crystal & theory & remark & static dielectric constant \\
\hline
amorphous Si0.53Al0.47O0.81N0.637 & DFT (r2SCAN) & a learned potential made the glass & 7.44 \\
amorphous In2O3–ZnO–SnO2 (32.5 mol% In2O3, 42.4 mol% ZnO, 25.2 mol% SnO2) & DFT (r2SCAN) & a learned potential made the glass & 14.6 \\
amorphous Si40As29Se31 (at.%) & DFT (r2SCAN) & a learned potential made the glass & 9.50 \\
amorphous Ge23Sb23Te25Se29 (at.%) & DFT (r2SCAN) & a learned potential made the glass & 26.2 \\
amorphous Al0.59Zr0.26Y0.1La0.05O0.716N0.61 & DFT (r2SCAN) & a learned potential made the glass & 15.9 \\
amorphous In58Ge23Mg13Al6 oxide & DFT (r2SCAN) & a learned potential made the glass & 13.5 \\
Sn$_{0.56}$Ga$_{0.3}$Zn$_{0.09}$In$_{0.05}$O$_{1.74}$ glass & DFT (r2SCAN) & a learned potential made the glass & 14.4 \\